Calculated properties

Task: estimate the transition-state theory on rev-vdW-DF2//r2SCAN+rVV10 result for the reaction O-H* + POCl3 → O-POCl2* + HCl (first ligand exchange) on OH-terminated α-cristobalite SiO2(101) with 4.9 OH nm⁻² as single silanols (1.63 nm² cell) (remark: r2SCAN+rVV10 missed its lab check on barriers).
Answer: log10 of the rate constant of crossing the barrier in s⁻¹ (from the adsorbed state, 300 °C) -1.2 and log10 of the rate constant of crossing the barrier in s⁻¹ (from the adsorbed state, 400 °C) 0.7